When LuSCl in Pbcn is calculated with r2SCAN+rVV10, the calculated least direct gap is 3.20 eV.